First-principles data

Within PBEsol on r²SCAN+rVV10 geometries, perovskite SrTiO3 with 2 Y for Sr and 1 Sr vacancy in 4 formula units (lowest arrangement found, stress-free, space group Pm, pseudocubic axes a ≤ b ≤ c) (remark: not checked against measurements) is found to have an average BEC of Y along a of 3.98 e, an average Born effective charge of Y along the b axis of 3.97 e, an average Born effective charge of Y along the c axis of 3.65 e, an average BEC of Sr along a of 2.31 e, an average Born effective charge of Sr along the b axis of 2.59 e and an average Born effective charge of Sr along the c axis of 2.60 e.
perovskite SrHfO$_{3}$ with 2 Y substituting for Sr and 1 Sr vacancy per 8 formula units (Pm-symmetry configuration, lowest in energy of those found, stress σ = 0, pseudocubic directions with c ≥ b ≥ a) was studied in PBEsol on r²SCAN+rVV10 geometries (remark: not checked against measurements), where its average BEC of Y along a equals 3.88 e, its average Born effective charge of Y along the b axis equals 3.59 e, its average Born effective charge of Y along the c axis equals 3.68 e, its average BEC of Sr along a equals 2.44 e, its average Born effective charge of Sr along the b axis equals 2.47 e and its average Born effective charge of Sr along the c axis equals 2.55 e.
perovskite CaTiO$_{3}$ with 1 substitutional Y_Ti and 1 interstitial H in 8 formula units (most stable configuration found, fully relaxed, P1 symmetry, pseudocubic a ≤ b ≤ c) was studied in PBEsol on r²SCAN+rVV10 geometries (remark: not checked against measurements), where its average BEC of Y along a equals 4.46 e, its average Born effective charge of Y along the b axis equals 4.70 e, its average Born effective charge of Y along the c axis equals 4.82 e, its average BEC of O along a equals -2.82 e, its average Born effective charge of O along the b axis equals -2.77 e and its average Born effective charge of O along the c axis equals -2.70 e.